sodium aluminum phosphide Na3AlP2 (#15), -4.5% biaxial strain in the (001) plane, other dimensions held
functional: LDA
mean electron mass: 0.48 m_e

MgNi2O3 (P-3m1)
functional: PBE+U
mean electron mass: 0.32 m_e

elpasolite (K2NaAlF6), +1% biaxial strain in the (111) plane
functional: PBEsol
mean electron mass: 0.53 m_e

GeBr4 (#215), +1.5% biaxial strain in the (001) plane
functional: r²SCAN+D3(BJ)
remark: doubtful
mean electron mass: 0.58 m_e

Y3C2I (#164)
functional: PBE
mean electron mass: 0.32 m_e

lead titanium tin oxide Pb2TiSnO6 (#225)
functional: PBE
mean electron mass: 0.29 m_e

Na2SrSiS4 (#113)
functional: r2SCAN
mean electron mass: 0.37 m_e

rutile SnO2 (P42/mnm), +1% uniaxial strain along [100]
functional: PBEsol
mean electron mass: 0.18 m_e
expt.: unstrained SnO2 (P42/mnm): electron mass 0.3 m_e (density-of-states)

mercury tin sulfide HgSnS2 (#160)
functional: optB86b-vdW+U
remark: doubtful
mean electron mass: 0.84 m_e

ordered PbS0.75Te0.25 (#166)
functional: PBEsol
remark: doubtful
mean electron mass: 0.12 m_e

hexagonal diamond Si (#194), +1.6% uniaxial strain along [0001]
functional: LDA
mean electron mass: 0.27 m_e
expt.: unstrained Si (phase not stated): electron mass 0.19 m_e (lowest value of the anisotropic mass)

Sn2SSe3 (C2)
functional: WC
mean electron mass: 0.20 m_e

SnHgSe2, sheet
functional: LDA
mean electron mass: 0.31 m_e

AuBiSbCl (R3m), at 1 GPa
functional: SCAN
mean electron mass: 0.27 m_e

K2Si2O5 (#88), +2% biaxial strain in the (110) plane
functional: PBEsol
mean electron mass: 0.52 m_e

lead zirconium titanium oxide Pb3ZrTi2O9 (#99), +1% uniaxial strain along [001]
functional: PW91
mean electron mass: 0.78 m_e